compound & space group & method & hole effective mass m_h* harmonically averaged over directions [m_e] \\
\hline
Cd₂MgS₅Zn₂ & R3m & DFT (PBE) & 0.499 \\